Al2BP3 (No. 119) (strained +6.75% in shear between [001] and [110]) was studied in DFT-r2SCAN, where its energy relative to the unstrained cell equals 19.38 meV/atom and its shear stress equals 5.294 GPa.
rhombohedral diarsenic tritelluride (+0.8% (0001) biaxial strain) was studied in r2SCAN+D3(BJ), where its energy relative to the unstrained cell equals 1.028 meV/atom and its mean in-plane stress, positive in tension equals 0.725 GPa.
PbTe (P63/mmc) (+1.6% uniaxial strain along [11-20]) was studied in GAM, where its energy relative to the unstrained cell equals 0.957 meV/atom and its uniaxial stress, positive in tension equals 0.526 GPa.
ordered Ga0.875Al0.125S (No. 156) (+0.5% strain applied along the [11-20] axis) was studied in rVV10, where its energy relative to the unstrained cell equals 0.168 meV/atom and its uniaxial stress, positive in tension equals 0.481 GPa.
SrAl2Te4 (I422) (-2.25% biaxial strain in the (001) plane, other dimensions held) was studied in MACE-MPA-0 (machine-learned potential), where its energy relative to the unstrained cell equals 5.844 meV/atom and its mean in-plane stress, positive in tension equals -1.294 GPa.
Pb6CdSe7 (No. 139) (+0.5% (110) biaxial strain) was studied in MACE-MPA-0 (machine-learned potential), where its energy relative to the unstrained cell equals 0.457 meV/atom and its mean in-plane stress, positive in tension equals 0.494 GPa.
Within DFT-PBEsol, Al4P3As (P-4m2) (+2% biaxial strain in the (001) plane, other dimensions held) is found to have an energy relative to the unstrained cell of 9.346 meV/atom and a mean in-plane stress, positive in tension of 3.428 GPa.
Within PET-OMat-S+D3(BJ) (machine-learned potential), ZrSn2S3Se3 (P3m1) (+1% biaxial strain in the (0001) plane, other dimensions held) is found to have an energy relative to the unstrained cell of 2.095 meV/atom and a mean in-plane stress, positive in tension of 1.360 GPa.
Within DFT-PBEsol, MgGa2GeN4 (No. 121) (-1.5% strain applied along the [001] axis) is found to have an energy relative to the unstrained cell of 0.992 meV/atom and a uniaxial stress, positive in tension of -1.728 GPa.
Within DFT-r2SCAN, ZnTe (zinc telluride) (+1.2% strain applied along the [001] axis) is found to have an energy relative to the unstrained cell of 0.547 meV/atom and a uniaxial stress, positive in tension of 0.542 GPa.
Within MEAM (force field), L12 CoPt3 (under biaxial strain of +3% in the (001) plane, other dimensions fixed) is found to have an energy relative to the unstrained cell of 39.05 meV/atom and a mean in-plane stress, positive in tension of 13.39 GPa.
Within DFT-r2SCAN, ZnAlPSe (No. 160) (+0.8% (0001) biaxial strain) is found to have an energy relative to the unstrained cell of 1.397 meV/atom and a mean in-plane stress, positive in tension of 1.349 GPa.
half-Heusler ZrNiGe (F-43m) (+3% biaxial strain in the (001) plane) was studied in PET-OMat-S (machine-learned potential), where its energy relative to the unstrained cell equals 24.40 meV/atom and its mean in-plane stress, positive in tension equals 7.282 GPa.
BaSrCu3O5 (Amm2) (-3% biaxial strain in the (001) plane, other dimensions held) was studied in DFT-r2SCAN (remark: doubtful: two programs disagree under PBEsol), where its energy relative to the unstrained cell equals 19.84 meV/atom.
Within r2SCAN+SOC, SrBi2O6 (No. 162) (+3% (10-10) biaxial strain) is found to have an energy relative to the unstrained cell of 10.59 meV/atom and a mean in-plane stress, positive in tension of 3.431 GPa.
Within DFT-r2SCAN, Mg2CdZn3O6 (No. 156) (+1.6% (10-10) biaxial strain) is found to have an energy relative to the unstrained cell of 4.805 meV/atom and a mean in-plane stress, positive in tension of 4.629 GPa.
Within PET-OMat-S (machine-learned potential), Cu3Au-type VPt3 (+2% strain applied along the [111] axis) is found to have an energy relative to the unstrained cell of 5.553 meV/atom and a uniaxial stress, positive in tension of 5.993 GPa.
Ga3AlN4 (P3m1) (-1.2% biaxial strain in the (0001) plane) was studied in DFT (LDA), where its energy relative to the unstrained cell equals 4.849 meV/atom and its mean in-plane stress, positive in tension equals -5.766 GPa.
Within DFT (LDA), rock-salt ZnO (Fm-3m) (+5.4% shear strain between [110] and [001]) is found to have an energy relative to the unstrained cell of 7.713 meV/atom and a shear stress of 4.927 GPa.
Within DFT-r2SCAN, InGaAl2O6 (No. 148) (+0.5% strain applied along the [0001] axis) is found to have an energy relative to the unstrained cell of 0.227 meV/atom and a uniaxial stress, positive in tension of 1.378 GPa.
Within rVV10, ordered Sn0.25Ge0.75S (No. 6) (-1.2% (001) biaxial strain) is found to have an energy relative to the unstrained cell of 1.863 meV/atom and a mean in-plane stress, positive in tension of -1.109 GPa.
ordered Sc0.5In0.5N (No. 59) (under uniaxial strain of -3% in the [001] direction, other dimensions fixed) was studied in OFR2, where its energy relative to the unstrained cell equals 13.19 meV/atom and its uniaxial stress, positive in tension equals -11.86 GPa.
HfS (I41md) (-3% biaxial strain in the (001) plane, other dimensions held) was studied in MACE-MPA-0+D3(BJ) (machine-learned potential), where its energy relative to the unstrained cell equals 47.70 meV/atom and its mean in-plane stress, positive in tension equals -16.61 GPa.
bct elemental silicon (No. 139) (-0.75% strain applied along the [001] axis) was studied in DFT (LDA), where its energy relative to the unstrained cell equals 0.630 meV/atom and its uniaxial stress, positive in tension equals -1.288 GPa.